## N_O defect near the interface between amorphous Al2O3 and the amorphous InGa3Zn2O8 beneath it, at a depth of 1.2 Å in amorphous Al2O3 from interface 1, with 2 Al and 1 Ga nearest neighbors
DFT-r2SCAN results
remark: one site in one model; the glass itself may hold the carrier; not converged with the cell's size; the same calculation in HSE06 missed its lab check
(+1/0) charge transition level above the VBM of amorphous InGa3Zn2O8: 0.88 eV